First-principles data

Fe5Co3Pt2 [P4/mmm], -2% biaxial strain in the (001) plane by DFT-PBEsol => electronic density of states near the Fermi level (within about 0.2 eV) 0.793 states/eV per atom, spin polarisation of the electronic states near the Fermi level -54.23 %, highest spin moment of any atom 2.828 μ_B, average of the two in-plane principal stresses (tension taken as positive) -4.034 GPa
GeScInSe4 [I-4m2] by AM05 (remark: doubtful) => electronic density of states near the Fermi level (within about 0.2 eV) 0.212 states/eV per atom
hafnium titanium boride HfTiB₂ [P2₁/m], under biaxial strain of +1% in the (001) plane by DFT-PBEsol => electronic density of states near the Fermi level (within about 0.2 eV) 0.523 states/eV per atom
cobalt nickel germanide Co₃NiGe₄ [R3], +1.6% equibiaxial strain in (0001), other strain components zero by DFT (LDA) (remark: doubtful: the k-mesh, or the interpolation on it, may be too coarse) => electronic density of states near the Fermi level (within about 0.2 eV) 0.436 states/eV per atom
intermetallic Fe₂Co₃Pd₃ [Fmmm] by DFT-PBEsol => electronic density of states near the Fermi level (within about 0.2 eV) 0.829 states/eV per atom, spin polarisation of the electronic states near the Fermi level -67.74 %, shear modulus (VRH average) 97.58 GPa, Hill Young's modulus EH 253.0 GPa, highest spin moment of any atom 2.902 μ_B
Hf₃P₂S₃ [P6̄2m], under biaxial strain of -4.5% in the (0001) plane by DFT-r2SCAN => electronic density of states near the Fermi level (within about 0.2 eV) 0.125 states/eV per atom
nickel zinc germanide Ni₃Zn₃Ge₂ [Pmm2], sheared by +2.25% between the [001] and [010] axes by LDA+SOC => electronic density of states near the Fermi level (within about 0.2 eV) 0.369 states/eV per atom, strain-induced change in total energy 0.996 meV per atom, shear stress τ 1.161 GPa
calcium silicide CaSi₂ [I4/mmm] by DFT-r2SCAN => electronic density of states near the Fermi level (within about 0.2 eV) 0.316 states/eV per atom, average Fermi velocity 10.71 10⁵ m/s, ΔE relative to R3̄m (form 1) 277.1 meV per atom
A15 Mo₃Pt by DFT-r2SCAN => electronic density of states near the Fermi level (within about 0.2 eV) 1.035 states/eV per atom
BAlNSb [R3m], P = 4 GPa by DFT-PBE => electronic density of states near the Fermi level (within about 0.2 eV) 0.190 states/eV per atom
intermetallic TaWRu₃Co₃ [P4mm] by DFT (LDA) => electronic density of states near the Fermi level (within about 0.2 eV) 0.912 states/eV per atom
PtNiGeSi [Pmn21], +2.4% biaxial strain in the (100) plane by DFT (LDA) (remark: doubtful: the k-mesh, or the interpolation on it, may be too coarse) => electronic density of states near the Fermi level (within about 0.2 eV) 0.300 states/eV per atom
tantalum niobium nitride TaNbN₂ [Pmm2], under biaxial strain of +2% in the (001) plane by DFT-PBEsol => electronic density of states near the Fermi level (within about 0.2 eV) 0.052 states/eV per atom, strain-induced change in total energy 19.86 meV per atom, average of the two in-plane principal stresses (tension taken as positive) 14.78 GPa
intermetallic Ti₂Ta₂NbCo₅ [P4/mmm], under biaxial strain of +1.5% in the (110) plane by DFT-r2SCAN => electronic density of states near the Fermi level (within about 0.2 eV) 1.052 states/eV per atom
Zn₂SnPCl₃ [P4/mmm] by DFT-PBE => electronic density of states near the Fermi level (within about 0.2 eV) 0.168 states/eV per atom
palladium selenide Pd₄Se [P4̄2₁c], +1% equibiaxial strain in (001), other strain components zero by DFT-r2SCAN => electronic density of states near the Fermi level (within about 0.2 eV) 0.476 states/eV per atom, strain-induced change in total energy 2.986 meV per atom, average of the two in-plane principal stresses (tension taken as positive) 2.996 GPa